a BaTiO<sub>3</sub>–CaTiO<sub>3</sub> perovskite superlattice with (111) orientation (2/2 cation-layer stacking, stress-free) was studied in r²SCAN+rVV10 (remark: not checked against measurements), where its energy relative to 0.5 perovskite BaTiO3 + 0.5 perovskite CaTiO3 equals 177.9 meV per formula unit.